Calculated properties

## FrCuO2 (Cmcm), (100) surface, 5.5 Å film
r2SCAN+D4 results
electron affinity χ: 1.71 eV

## MoSi3C4 (#8), (010)-oriented surface, film 4.6 angstroms in thickness
HISS results
remark: doubtful
electron affinity χ: 4.46 eV

## ZnSnAsSb (#9), (010)-oriented surface, film 4.3 angstroms in thickness
DFT (LDA) results
electron affinity χ: 4.32 eV

## Zn6S5Se (#157), (10-10)-oriented surface, film 17.2 angstroms in thickness
r2SCAN+SOC results
electron affinity χ: 3.49 eV

## RbGaP (#12), (010)-oriented surface, film 7.9 angstroms in thickness
hybrid DFT (HSE06) results
electron affinity χ: 1.40 eV

## Zr2TiO6 (#136), (100)-oriented surface, film 7.1 angstroms in thickness
DFT (r2SCAN) results
electron affinity χ: 4.66 eV

## La2SnI2 (P-3m1), sheet, 1 layer
LAK results
electron affinity χ: 4.13 eV

## Y2CI2 (#164), isolated sheet, layer count 2
MS1 results
electron affinity χ: 4.44 eV

## CaPtAs (#26), (110)-oriented surface, film 7.8 angstroms in thickness
DFT (LDA) results
electron affinity χ: 3.63 eV

## CaAlSiH (P3m1), (11-20) surface, 8.2 Å film
TASK results
electron affinity χ: 2.98 eV

## BeZn3S4 (#121), (100)-oriented surface, film 7.8 angstroms in thickness
DFT (r2SCAN) results
electron affinity χ: 5.10 eV

## Pb3Zn2S2Te3 (#8), (010)-oriented surface, film 4.1 angstroms in thickness
DFT-PBEsol results
electron affinity χ: 3.53 eV